With RPBE, we obtain for rock-salt CoO [Fm-3m] a TO phonon frequency at Γ of 293 cm⁻¹. Measurements on it find a zone-centre TO phonon of 349 cm⁻¹ (infrared).
With BLYP, we obtain for RbClO3 (rubidium chlorate) [R3m] (remark: it relaxed far from the starting structure; the highest polar mode's) a TO phonon frequency at Γ of 848 cm⁻¹.
With HSEsol, we obtain for cubic zinc telluride a TO phonon frequency at Γ of 183 cm⁻¹. When it is measured, the zone-centre TO phonon is 179 cm⁻¹.
With rVV10, we obtain for TlCl [Pm-3m] a TO phonon frequency at Γ of 61.9 cm⁻¹. Measurements on it find a zone-centre TO phonon of 63 cm⁻¹ (infrared reflectivity oscillator fit).
With BLYP, we obtain for β-manganese(II) sulfide [F-43m] a TO phonon frequency at Γ of 262 cm⁻¹.
Calculations on rock-salt cadmium oxide with MS2 yield a TO phonon frequency at Γ of 262 cm⁻¹. Measurements on CdO (Fm-3m) find a zone-centre TO phonon of 270 cm⁻¹ (cubic).
With HSEsol, we obtain for spinel ZnCr2S4 [Fd-3m] (remark: the highest polar mode's) a TO phonon frequency at Γ of 393 cm⁻¹.
Calculations on rock-salt potassium chloride [Fm-3m] with DFT-r2SCAN yield a TO phonon frequency at Γ of 145 cm⁻¹. Experiment gives KCl (Fm-3m) a zone-centre TO phonon of 142.5 cm⁻¹ (NaCl structure, hyper-Raman).
With PBE0, we obtain for YAG (Y3Al5O12) [Ia-3d] (remark: the highest polar mode's) a TO phonon frequency at Γ of 791 cm⁻¹.
Calculations on Bi1 Cu3 S3 [P212121] with DFT-PBEsol (remark: it relaxed far from the starting structure; the highest polar mode's) yield a TO phonon frequency at Γ of 351 cm⁻¹.
Calculations on NaCl-type ytterbium monosulfide with LAK yield a TO phonon frequency at Γ of 212 cm⁻¹. Experiment gives it a zone-centre TO phonon of 199 cm⁻¹ (IR).
With revPBE, we obtain for α-cesium chloride a TO phonon frequency at Γ of 51.8 cm⁻¹. In experiments on CsCl (Pm-3m), the zone-centre TO phonon is 99 cm⁻¹ (infrared reflectivity oscillator fit).
Calculations on fluorite calcium fluoride with BEEF-vdW yield a TO phonon frequency at Γ of 215 cm⁻¹. Experiment gives it a zone-centre TO phonon of 257 cm⁻¹ (fluorite).
With MS2, we obtain for cubic barium zirconate (remark: the highest polar mode's) a TO phonon frequency at Γ of 495 cm⁻¹.
Calculations on xenotime YPO4 [I41/amd] with HSE06+D3 (remark: the highest polar mode's) yield a TO phonon frequency at Γ of 1090 cm⁻¹.
Calculations on cubic SrTiO3 [Pm-3m] with revPBE+D3 (remark: the highest polar mode's) yield a TO phonon frequency at Γ of 531 cm⁻¹.
Calculations on hausmannite (trimanganese tetraoxide) with r2SCAN+D4 (remark: the highest polar mode's) yield a TO phonon frequency at Γ of 592 cm⁻¹.
Calculations on β-silicon carbide with r2SCAN+D4 yield a TO phonon frequency at Γ of 805 cm⁻¹. Experimentally, SiC (F-43m) has a zone-centre TO phonon of 796 cm⁻¹ (3C, bulk value).
With HSE06+D3, we obtain for TmPO4 (thulium phosphate) [I41/amd] (remark: the highest polar mode's) a TO phonon frequency at Γ of 1099 cm⁻¹.
With PBE0, we obtain for normal spinel zinc ferrite (remark: the highest polar mode's) a TO phonon frequency at Γ of 528 cm⁻¹.
Calculations on MgFe2O4 (magnesium ferrite) [Imma] with HSEsol (remark: the highest polar mode's) yield a TO phonon frequency at Γ of 707 cm⁻¹.
With revPBE, we obtain for zinc-blende gallium nitride a TO phonon frequency at Γ of 507 cm⁻¹. Experimentally, GaN (F-43m) has a zone-centre TO phonon of 553 cm⁻¹ (3C, zero-pressure value of linear fit, Raman under pressure).
Calculations on fluorite-type barium fluoride with r2SCAN0 yield a TO phonon frequency at Γ of 189 cm⁻¹. Experiment gives it a zone-centre TO phonon of 181 cm⁻¹ (fluorite, far-IR reflectance).
With r2SCAN+D4, we obtain for hübnerite (manganese tungstate) (remark: the highest polar mode's) a TO phonon frequency at Γ of 833 cm⁻¹.